First-principles data

r²SCAN predicts that an O atom (bonded to 4 Zn; 3.41 Å from the defect) at an O vacancy (charge +2; the missing O was bonded to 2 In and 2 Zn; nearest metals Zn at 2.0 Å, Zn at 2.4 Å, In at 2.4 Å, In at 2.7 Å and Zn at 3.0 Å) in amorphous In-Ga-Zn oxide (In:Ga:Zn = 5:1:6) (remark: such values missed their lab check; a learned potential made the glass) has a ¹⁷O QCC (C_Q) of 1.54 MHz and an EFG tensor asymmetry of 0.59.